Simulation summary

- RbK5Cl6 (space group C2/m), +0.75% biaxial strain in the (100) plane: PBE+D3 harmonic mean of the directional hole effective masses 1.805 m_0, E_strained − E_unstrained 0.284 meV/atom, average of the two in-plane principal stresses (tension taken as positive) 0.180 GPa
- rhombohedral NbLiO3 (space group R3c): WC harmonic mean of the directional hole effective masses 1.847 m_0
- VNb2TaO10 (space group Pm): PBE+U harmonic mean of the directional hole effective masses 2.179 m_0
- Ga3InS4 (space group P3m1), biaxially strained by +2% in the (0001) plane: r²SCAN+rVV10 harmonic mean of the directional hole effective masses 0.412 m_0, E_strained − E_unstrained 7.375 meV/atom, average of the two in-plane principal stresses (tension taken as positive) 2.511 GPa
- AlSe, two-dimensional crystal, +0.75% uniaxial strain along the shortest lattice vector: r2SCAN meta-GGA harmonic mean of the directional hole effective masses 0.734 m_0, E_strained − E_unstrained 0.363 meV/atom, uniaxial stress (tension positive) 0.348 N/m
- Al3PAs2 (space group P3m1), +1.5% [11-20]/[0001] shear strain: PBE+D3 harmonic mean of the directional hole effective masses 0.275 m_0
- MgCdSn2O6 (space group R3), at 5 GPa: DFT-LDA harmonic mean of the directional hole effective masses 1.999 m_0
- TiGeN2O (space group Cc), +1.5% [001]/[100] shear strain: WC harmonic mean of the directional hole effective masses 1.998 m_0
- Ti2ScNaO6 (space group P4/mmm): r²SCAN+rVV10 harmonic mean of the directional hole effective masses 1.167 m_0
- AgAsF4 (space group Cmmm): DFT (PBEsol) (remark: doubtful) harmonic mean of the directional hole effective masses 0.991 m_0
- CdSnPbCl6 (space group P312): DFT (PBE) (remark: doubtful) harmonic mean of the directional hole effective masses 0.877 m_0
- rhombohedral CuScO2: PBEsol+D3(BJ)-ATM (remark: doubtful) harmonic mean of the directional hole effective masses 0.856 m_0
- Bi2Ba2O5 (space group P21/c): r2SCAN meta-GGA harmonic mean of the directional hole effective masses 1.462 m_0
- SbFeO3 (space group R3m), uniaxially strained by +0.75% along [0001]: DFT (PBE) harmonic mean of the directional hole effective masses 1.607 m_0, maximum spin magnetic moment on a single atom 3.740 μ_B, E_strained − E_unstrained 0.150 meV/atom, applied uniaxial stress (σ > 0 for tension) 0.734 GPa
- Al4As3P (space group P-43m): r2SCAN meta-GGA harmonic mean of the directional hole effective masses 0.287 m_0, polycrystalline shear modulus in the Voigt-Reuss-Hill approximation 46.43 GPa, Hill Young's modulus E_H 116.7 GPa, C11 122.0 GPa, C12 58.69 GPa
- P2Se5 (space group Fdd2), -1.2% biaxial strain in the (100) plane: DFT (PBEsol) harmonic mean of the directional hole effective masses 0.776 m_0, E_strained − E_unstrained 0.922 meV/atom, average of the two in-plane principal stresses (tension taken as positive) -0.261 GPa
- Sr2ScTaO6 (space group Pmm2): WC harmonic mean of the directional hole effective masses 1.465 m_0
- ZrRbCsCl6 (space group F-43m): rSCAN (remark: doubtful) harmonic mean of the directional hole effective masses 1.732 m_0
- Y2InGaO6 (space group P-6m2), +1% biaxial strain in the (10-10) plane: DFT (PBEsol) harmonic mean of the directional hole effective masses 1.193 m_0, E_strained − E_unstrained 1.696 meV/atom, average of the two in-plane principal stresses (tension taken as positive) 2.225 GPa
- α-GeSe (space group Pnma): DFT-LDA harmonic mean of the directional hole effective masses 0.279 m_0
- SnGeO4 (space group Pmn21), uniaxially strained by +2% along [100]: mBJ harmonic mean of the directional hole effective masses 1.893 m_0
- TiSiC2 (space group R3m): rSCAN harmonic mean of the directional hole effective masses 1.398 m_0
- TiCs2Cl6 (space group Fm-3m), external pressure of 3 GPa: DFT (PBE) (remark: doubtful) harmonic mean of the directional hole effective masses 1.662 m_0
- In2GaAlAs2P2 (space group Pmm2): r2SCAN meta-GGA harmonic mean of the directional hole effective masses 0.197 m_0